DFT results

## H_i defect in amorphous In-Sn-Zn oxide, cation ratio In:Sn:Zn = 3:1:2, Fermi level at the conduction band minimum (CBM), statistics over 18 possible electron trap sites
DD-PBE0 results
remark: a learned potential made the glass; not checked against measurements
share of sites whose stable charge is +1: 100 %

## H_i defect in amorphous In-Ti oxide, cation ratio In:Ti = 5:1, Fermi level at the conduction band minimum (CBM), statistics over 18 possible electron trap sites
DD-PBE0 results
remark: a learned potential made the glass; not checked against measurements; single trapped electrons weren't searched, and may be lower in hybrids
share of sites whose stable charge is +1: 100 %

## an O vacancy holding one H in amorphous In-La oxide (In:La = 5:1), 5 sampled sites that can trap electrons, Fermi level at the conduction band minimum
HSE06 (relaxed in HSE06) results
remark: a learned potential made the glass; not checked against measurements
share of sites whose stable charge is +1: 100 %